First-principles data

We ran DFT (LDA) on TiN (space group P-62m) and found that its calculated band gap is 0.00 eV. Measurements on TiN (rock-salt (B1), Fm-3m) find a band gap of 0 eV (a metal, no gap).

When Co2Ir2Rh (space group P4/m) (1 + 1 superlattice) is calculated with WC, the net moment is 0.58 μB per atom.